Calculated properties

PET-OMat-S (machine-learned potential) gives the Sc-Zn-Al-Ga compound Sc2Zn4AlGa3 in C222, No. 21 a wavenumber of the lowest-lying optical phonon at the Brillouin zone centre (negative if imaginary) of 19.92 cm-1.

r2SCAN predicts that BaAlGaB2O7 in R3, No. 146 (-1.2% uniaxial strain parallel to [11-20]) has a wavenumber of the lowest-lying optical phonon at the Brillouin zone centre (negative if imaginary) of 14.03 cm-1, a mean clamped-ion dielectric constant of 2.487 and an isotropically averaged refractive index n(λ → ∞) of 1.577.

r2SCAN predicts that Li3AgCl4 (lithium silver chloride) in I-42m, No. 121 has a wavenumber of the lowest-lying optical phonon at the Brillouin zone centre (negative if imaginary) of 54.18 cm-1, a mean clamped-ion dielectric constant of 2.672, an isotropically averaged refractive index n(λ → ∞) of 1.635 and an optical birefringence (extraordinary minus ordinary) of -0.004.

PBEsol gives TlSbTeO6 in P312 (-2% biaxial strain in the (0001) plane) a wavenumber of the lowest-lying optical phonon at the Brillouin zone centre (negative if imaginary) of 46.21 cm-1, a mean clamped-ion dielectric constant of 3.804, an isotropically averaged refractive index n(λ → ∞) of 1.950 and an optical birefringence (extraordinary minus ordinary) of -0.051.

PBEsol gives NaIrTe2 (sodium iridium telluride) in R3m, No. 160 a wavenumber of the lowest-lying optical phonon at the Brillouin zone centre (negative if imaginary) of 87.98 cm-1.

r2SCAN predicts that Sn2GeSi in P3m1, No. 156 has a wavenumber of the lowest-lying optical phonon at the Brillouin zone centre (negative if imaginary) of 33.19 cm-1.

HISS gives FeGa2Si in P63/mmc (-3.6% biaxial strain in the (0001) plane) a wavenumber of the lowest-lying optical phonon at the Brillouin zone centre (negative if imaginary) of 120.3 cm-1.

HSE06 predicts that L12 Pt3Ag in Pm-3m, No. 221 has a wavenumber of the lowest-lying optical phonon at the Brillouin zone centre (negative if imaginary) of 124.2 cm-1.

PBEsol predicts that RuAsTe in P21/c, No. 14 has a wavenumber of the lowest-lying optical phonon at the Brillouin zone centre (negative if imaginary) of 90.38 cm-1.

r2SCAN predicts that AgHg2InS4 in I-42m has a wavenumber of the lowest-lying optical phonon at the Brillouin zone centre (negative if imaginary) of 25.10 cm-1, an isotropic average of the lattice thermal conductivity tensor at 300 K of 0.577 W m-1 K-1, a lattice thermal conductivity parallel to c (300 K) of 0.563 W m-1 K-1 and an average κ_L at 300 K (isotopically pure) of 0.578 W m-1 K-1.

HSE06 gives V8SiGe3 in P422, No. 89 a wavenumber of the lowest-lying optical phonon at the Brillouin zone centre (negative if imaginary) of 89.58 cm-1.

PBEsol gives GaAl3P4 (gallium aluminum phosphide) in P3m1, No. 156 (lattice parameters set to GaAl3As4 values) a wavenumber of the lowest-lying optical phonon at the Brillouin zone centre (negative if imaginary) of 74.71 cm-1, a mean clamped-ion dielectric constant of 9.317 and an isotropically averaged refractive index n(λ → ∞) of 3.052.

r2SCAN predicts that Si5C in P-6m2, No. 187 (-1% uniaxial strain parallel to [1-100]) has a wavenumber of the lowest-lying optical phonon at the Brillouin zone centre (negative if imaginary) of 74.13 cm-1.

r2SCAN gives CaCuPtSi2 (calcium copper platinum silicide) in I-4m2, No. 119 (-1.2% (001) biaxial strain) a wavenumber of the lowest-lying optical phonon at the Brillouin zone centre (negative if imaginary) of 107.3 cm-1.

MACE-MPA-0 (machine-learned potential) gives Hf2CSb in P63/mmc, No. 194 a wavenumber of the lowest-lying optical phonon at the Brillouin zone centre (negative if imaginary) of 56.58 cm-1.

PBEsol gives HfPt2Au in P4/mmm a wavenumber of the lowest-lying optical phonon at the Brillouin zone centre (negative if imaginary) of 86.95 cm-1.

MACE-MPA-0+D3(BJ) (machine-learned potential) gives CdSnS3 (cadmium tin sulfide) in R-3, No. 148 a wavenumber of the lowest-lying optical phonon at the Brillouin zone centre (negative if imaginary) of 44.61 cm-1.

PET-OMat-S (machine-learned potential) gives HfSnS4 (hafnium tin sulfide) in I-4, No. 82 a wavenumber of the lowest-lying optical phonon at the Brillouin zone centre (negative if imaginary) of 64.14 cm-1, an isotropic average of the lattice thermal conductivity tensor at 300 K of 1.479 W m-1 K-1, a κ_lat ⊥ c at 300 K of 1.359 W m-1 K-1, a lattice thermal conductivity parallel to c (300 K) of 1.718 W m-1 K-1 and an average κ_L at 300 K (isotopically pure) of 1.483 W m-1 K-1.

HSE06 predicts that Li2ScTlS2Se2 in P1, No. 1 (-2.25% uniaxial strain parallel to [010]) has a wavenumber of the lowest-lying optical phonon at the Brillouin zone centre (negative if imaginary) of 65.64 cm-1.

MACE-MPA-0 (machine-learned potential) predicts that Ru3Pt in Pm-3m has a wavenumber of the lowest-lying optical phonon at the Brillouin zone centre (negative if imaginary) of 95.11 cm-1.

PET-OMAD-S (machine-learned potential) predicts that BaBe2PAs in I4mm, No. 107 has a wavenumber of the lowest-lying optical phonon at the Brillouin zone centre (negative if imaginary) of 91.30 cm-1.

r²SCAN+D3(BJ) gives SbTeCl in C2/m, No. 12 (lattice parameters set to SbSeCl values) a wavenumber of the lowest-lying optical phonon at the Brillouin zone centre (negative if imaginary) of 45.18 cm-1.

PBEsol predicts that rock-salt ScN in Fm-3m, No. 225 (+3% (110) biaxial strain) has a wavenumber of the lowest-lying optical phonon at the Brillouin zone centre (negative if imaginary) of 207.9 cm-1.

PET-OMAD-S (machine-learned potential) predicts that Al4BNP4 in R3m, No. 160 has a wavenumber of the lowest-lying optical phonon at the Brillouin zone centre (negative if imaginary) of 69.25 cm-1.